DFT results

| Crystal | Symmetry | System | Method | Result |
|---|---|---|---|---|
| CdGaCsBr6 | P312, #149 | - | DFT-PBEsol | bulk modulus 15 GPa |
| Mo5Ta | P2/m, #10 | +1% uniaxial strain along [100] | EAM (force field) | lowest optical phonon at the zone centre (negative if imaginary) 140.4 cm⁻¹ |